{"formula": "thermal ALD Ru from Ru(dmpd)2 with successive NH3 and H2 exposures on Ru(0001)", "case": "doses: 10 Pa for 2 s then 100 Pa for 10 s then 100 Pa for 10 s, with 5 s purges, dmpd: 2,4-dimethylpentadienyl", "xc": "a mean-field microkinetic model on r2SCAN+rVV10//rev-vdW-DF2 (worse than guessing on published processes)", "remark": "this model missed its lab check; the model has no sink for the precursor's carbon, so any that stays limits growth; no growth of Ru, with solid C favoured; that may be false, as this functional puts deposition too far uphill", "net Ru GPC at 100 °C [atoms/nm²]": 0.058, "net Ru GPC at 200 °C [atoms/nm²]": 0.097}
{"formula": "diamond(100)-(2×1), with one H on each dimer atom, after replacing 1.0 H per nm² by Cl", "case": "1.01 nm^2 surface supercell", "xc": "r2SCAN+rVV10", "⟨q_Bader⟩ before modification, surface C sites taking up 1 added Cl [e]": 0.01, "q_C from Bader analysis, averaged over surface C with 1 bonded added Cl, after modification [e]": 0.10, "average backbond length to C before the modification for surface C bound to 1 of the added Cl (intact backbonds only) [Å]": 1.566, "average length of the unbroken C–C back bonds after surface modification, for surface C atoms with 1 added Cl attached [Å]": 1.566}
{"formula": "GaN", "case": "(B_Ga + V_N) complex, charge +3, Cs symmetry, atom: the defect's B, with 3 N as neighbours", "xc": "r2SCAN meta-GGA", "single-atom spring constant k_max along the stiffest direction with all other atoms clamped [eV/Å²]": 27.4, "middle eigenvalue of the on-site force-constant matrix with all other atoms held fixed [eV/Å²]": 26.0, "on-site IFC (softest axis, other atoms fixed) [eV/Å²]": 18.0}
{"formula": "baddeleyite-type HfO2", "case": "Pd_Hf, charge +1, spin 1/2, about C1 symmetry, nucleus: Hf with 7 O at 2.04 to 2.26 Å, 4.73 Å from the atom with the most spin", "xc": "PBEsol on HSE06 geometries", "N↑ − N↓ in the atom's Voronoi cell [electrons]": 0.000}
{"formula": "α-cristobalite SiO2(101) surface with 4.9 single silanol groups per nm²", "case": "band of the Si-O stretch of OH bonded to Si (mixed with the motion of the slab's own bonds; bend of OH bonded to Si; the higher in wavenumber of 2 such; 5 modes per cell) at the reacting site before the step Sn-O-H* + HfCl4 → Sn-O-HfCl3* + HCl (earlier: SnCl4 binds at O-H and loses Cl as HCl, then H2O replaces the grafted group's Cl with OH, releasing HCl (three times)), supercell cross-section 1.6 nm²", "xc": "rev-vdW-DF2", "mean length of the bonds involved in the stretch [Å]": 1.632}
{"formula": "GaSb:Sn (F-43m, N_Sn = 5.5×10²⁰ cm⁻³, 3.12% of Sb sites)", "case": "periodic dopant array, charge state q = 0, cell fixed to the undoped r2SCAN+rVV10 lattice, no SOC", "xc": "TASK on r2SCAN geometries", "remark": "the same calculation in HSE06 missed its lab check", "theoretical doping-induced change in the separation of the host-like conduction and valence band edges [eV]": -0.026}
{"formula": "a-InGaZnO (In:Ga:Zn = 5:1:3)", "case": "O atom (bonded to 4 In; to 4 In and 1 Zn without the defect; 3.51 Å from the defect) at an O vacancy holding one H (charge -1; as H on metal; the missing O was bonded to 2 In and 2 Zn; nearest metals In at 1.7 Å, In at 2.0 Å, Zn at 2.3 Å, Zn at 2.9 Å and Ga at 3.6 Å)", "xc": "HSE06 on r2SCAN geometries", "remark": "such values missed their lab check; a learned potential made the glass; it may ionize in a larger cell; metals trap two of the electrons, and in HSE06 such forms are almost never as stable as charge +1; the sign means little, as η is near 1", "electric quadrupole coupling constant C_Q of the O-17 nucleus [MHz]": 2.54}
{"formula": "Pd at the Σ5 (210)[001] symmetric tilt grain boundary in fcc Rh", "case": "substituting for Rh 3.6 Å from the boundary plane, one solute atom per 0.81 nm²", "xc": "r2SCAN meta-GGA", "remark": "this method missed its lab check", "impurity segregation energy with respect to the substitutional position in bulk Rh (negative = attractive) [eV]": -0.04}
{"formula": "clean Si(111)-(2×2) adatom reconstruction", "case": "reaction SiCl4(g) → SiCl3* + Cl* (dissociative adsorption; SiCl3 goes to the Si rest atom and Cl to the Si adatom) at an adatom and the nearest rest atom (bare Si and bare Si), slab area 1.54 nm² per cell", "xc": "rev-vdW-DF2//r2SCAN+rVV10", "remark": "not checked against measurements", "pre-reaction adsorption energy (negative = energetically favorable) [eV]": -0.54, "ΔE_rxn (separated reactants → product) [eV]": -2.28}
{"formula": "Ge(100)-(2×1):H,OH with one of each on every dimer and all OH along the same edge of the row", "case": "Cl atom (in Cl3Ti; bonded to Ti; one of 3 alike) of the adsorbed product of the step O-H* + TiCl4 → O-TiCl3* + HCl, θ = 0.78 nm⁻²", "xc": "HSE06 ΔSCF on r2SCAN+rVV10 geometries", "remark": "not checked against measurements; the product may have lower forms", "Cl 2p3/2 XPS chemical shift referenced to the Cl atom bonded to Ti in the free TiCl4 molecule [eV]": -2.24}
{"formula": "the first transition state in the aqueous cleavage of the Si-As bond of SiH2(OH)-AsH2 (a cluster model of arsenic-doped silicon) by water (helped by NH3)", "case": "3 further explicit waters, etchant at 1 mol/L, associative path; at this point: Si-O forms and H transfer", "xc": "B3LYP-D4/C-PCM", "Si-As bond distance (bond to the leaving group) [Å]": 2.395, "modulus of the imaginary frequency ωi [cm⁻¹]": 835, "incipient Si–O bond length [Å]": 1.979, "angle between the incoming and leaving groups at the reaction center [degrees]": 89}
{"formula": "clean (110) surface of tungsten", "case": "band of the skeletal bend at C bonded to two C, N and two W (mixed with the skeletal bend at CH bonded to two C and two W; skeletal bend at CH bonded to two C and W; the highest in wavenumber of 3 such; one mode per cell) at the reacting site after the step aniline → NHPh* + H* (aniline dissociates at a bond to H), supercell cross-section 1.1 nm²", "xc": "r2SCAN+rVV10", "remark": "the product may have lower forms", "weight of the assigned motion in the band [%]": 22}